Compound, Space group, Case, Functional, Remark, Result
alpha-quartz GeO2, -, "F-F pair (F_O–F_O), q = +1, S = 1/2, approximately C1 symmetry", hybrid DFT (HSE06), this charge is never the stable one, total spin population on the F atoms 0.10 electrons; total spin population on the Ge atoms 0.56 electrons; total spin population on the O atoms 0.34 electrons
MgO, #225, "F-F pair (F_O–F_O), charge +1, spin 1/2, about D2h symmetry", r2SCAN on HSE06 geometries, this charge is never the stable one, total spin population on the F atoms 0.19 electrons; total spin population on the Mg atoms 0.53 electrons; total spin population on the O atoms 0.28 electrons
HfZrO4, #7, "F-Y pair (F_O–Y_Zr), polar orthorhombic polymorph, (001) planes occupied alternately by hafnium and zirconium, net charge +1, electron spin 1/2, at the oxygen position averaging 2.11 Å from 1 Hf and 2 Zr, symmetry close to C1", DD-PBE0 on HSE06 geometries, "a lower, rearranged state exists", total spin population on the F atoms 0.00 electrons; total spin population on the Hf atoms -0.03 electrons; total spin population on the O atoms 1.04 electrons; total spin population on the Y atoms 0.00 electrons; total spin population on the Zr atoms -0.01 electrons
monoclinic ZrO2, -, "Ti-F pair (Ti_Zr–F_i), q = -2, S = 1/2, approximately C1 symmetry", hybrid DFT (HSE06), -, total spin population on the F atoms 0.00 electrons; total spin population on the O atoms 0.07 electrons; total spin population on the Ti atoms 0.90 electrons; total spin population on the Zr atoms 0.02 electrons
HfO2, Pca21, "F on O's site next to Ti on Hf's site, charge +2, spin 1/2, on the O site with 3 Hf at a mean 2.10 Å, about C1 symmetry", PBEsol on HSE06 geometries, the electron may be partly the host's own, total spin population on the F atoms 0.00 electrons; total spin population on the Hf atoms -0.01 electrons; total spin population on the O atoms 1.04 electrons; total spin population on the Ti atoms -0.02 electrons
HfSiO4, I41/amd, "F on O's site next to F on O's site, charge +1, spin 1/2, about C2 symmetry", hybrid DFT (HSE06), this charge is never the stable one, total spin population on the F atoms 0.22 electrons; total spin population on the Hf atoms 0.01 electrons; total spin population on the O atoms 0.19 electrons; total spin population on the Si atoms 0.57 electrons